{"formula": "calcium copper antimonide (CaCuSb)", "sg": "P63/mmc", "xc": "HSE03+SOC", "density of states within about 0.2 eV of the Fermi energy [states/eV per atom]": 0.093}